First-principles data

compound; case; functional; remark; result
pristine surface of amorphous InGaZnO₄; "C atom (bonded to 3 H and C; one of 2 alike) of intact adsorbed ZnEt2, adsorption density 0.86 nm⁻²"; PBEsol ΔSCF on r²SCAN+rVV10 geometries; "not checked against measurements; one small patch, and a learned potential made the glass; at best metastable, as a reacted form is lower"; core-level C 1s binding-energy shift (relative to C bonded to 3 H and C in gaseous ZnEt2) -0.34 eV
neutral Cs atom interacting with a neutral Bi atom in vacuum; lowest electronic state found, relative to the separated-atom limit; scalar-relativistic PBE0; "not checked against measurements; lacks spin-orbit coupling, which matters here"; "V(r = 1.2 Å) 179.3 eV; V(r = 1.3 Å) 123.5 eV; V(r = 1.4 Å) 86.27 eV; V(r = 1.5 Å) 60.77 eV; V(r = 1.6 Å) 42.91 eV; V(r = 1.8 Å) 21.25 eV"
clean Rh(111); "Al atom (in AlCl2; bonded to 2 Cl, and to 3 Rh of the surface) of reacted AlCl3 (split into AlCl2 (on Rh) and Cl (on Rh)), adsorption density 1.01 nm⁻²"; PBEsol ΔSCF on r²SCAN+rVV10 geometries; "not checked against measurements; other products may be lower"; ΔE_B(Al 2p3/2) relative to Al bound to 3 Cl in AlCl₃(g), with the adsorbate-free work function φ added to the Fermi-referenced E_B -3.96 eV
amorphous phase of In-Ga-Zn-O with 5:1:6 cation stoichiometry; "Zn atom (bonded to 5 O; to 4 O without the defect; 3.67 Å from the defect) at an O vacancy (charge 0; the missing O was bonded to 4 In; nearest metals In at 1.5 Å, In at 2.1 Å, In at 2.2 Å, In at 2.6 Å and Zn at 3.7 Å)"; HSE06 on r²SCAN geometries; "such values missed their lab check; a learned potential made the glass"; ⁶⁷Zn quadrupolar coupling constant C_Q -23.3 MHz
rutile cell of 8 TiO₂ formula units with 2 Ti replaced with Sc and 2 Li inserted interstitially; most stable configuration found, fully relaxed cell, C2 symmetry; HSE06 on r²SCAN+rVV10 geometries; not checked against measurements; calculated E_g 4.11 eV
the gas-phase reaction Cu4I4 → 4 CuI; -; RPBE//PBE0-D3(BJ); not checked against measurements; ΔH_diss(298 K) 585.9 kJ/mol
reaction RuCp2* + O* → Ru(Cp)* + cyclo[CH(O)CHCHCHCH]* on Ru(0001) precovered with 5.0 O per nm²; lateral cell area: 1.59 nm²; RPBE//rev-vdW-DF2; "a lower path, on which other bonds change too, may exist; the barrier may be too low, as DFT didn't follow the whole path; the clean surface's value is doubtful; only an estimate, as no saddle converged; the clean surface's cell may differ in width"; coverage-induced shift of the transition-state energy from its clean-surface value, both relative to the gas phase 1.28 eV
rupture of the Si–O bond of Si(OSiH₃)F₂-OSiH₃ (a molecular model of SiO₂) on attack by acetic acid in water; associative attack at 1 molar etchant, with 3 more water molecules included explicitly; ωB97M-V/C-PCM//B3LYP-D4; this method missed its lab check; "G_rel of the reactant complex (RC) at 25 °C, with the infinitely separated reactants set to zero 36.8 kJ/mol; G(adduct intermediate) − G(separated reactants) at 25 °C 61.1 kJ/mol; free energy of the second transition state (Si–O bond breaking and 2 hydrogen transfers) with respect to the isolated reactants at 25 °C 80.3 kJ/mol; Gibbs energy ΔG of the post-reactive complex relative to the reactants at infinite separation (25 °C) 79.2 kJ/mol"
methyl-functionalized amorphous SiO₂ (model of SiOCH) with 2.8 Si-CH₃/nm² and 1.4 OH/nm²; 1-hexyne adsorbed, 10 Pa gas pressure, 1.45 nm² cell; transition-state theory on rev-vdW-DF2//r²SCAN+rVV10; "not checked against measurements; one patch of a glass that a learned potential made; the slab may have a lower form"; base-10 logarithm of the equilibrium fractional coverage of the intact adsorbate at 250 °C, without reactions -6.8
m-HfO₂; Mg-for-Hf substitution (MgHf), charge 0, atom: O with 1 O at 1.50 Å, 1 Mg at 2.06 Å and 1 Hf at 2.19 Å, 2.1 Å from the defect; r²SCAN ΔSCF; such values missed their lab check; "O 1s XPS chemical shift vs. the equivalent site in the defect-free crystal 2.12 eV; O 1s XPS chemical shift vs. the mean of all oxygen sites in the defect-free crystal 1.87 eV; O 1s initial-state CLS vs. the equivalent site in defect-free bulk 1.99 eV; final-state term of the O 1s CLS (referenced to the equivalent site in the defect-free bulk) 0.13 eV"
germanium (100) surface, initially bare with p(2×2) buckled dimers, with 6.3 × 10¹⁴ Br atoms/cm² adsorbed; removal of one surface atom as GeBr4(g), A = 1.28 nm² per surface cell; r²SCAN+rVV10; "not checked against measurements; an upper bound"; energy cost of removal at the easiest site found, with any ligands abstracted from the surface 5.20 eV
gas-phase dissociative electron attachment e⁻ + WO2(OMe)2 → WO2(OMe)⁻ + OCH3; -; B2GP-PLYP-D3(BJ)//ωB97X-D3(BJ); not checked against measurements; thermochemical reaction threshold ΔE(0 K) 2.76 eV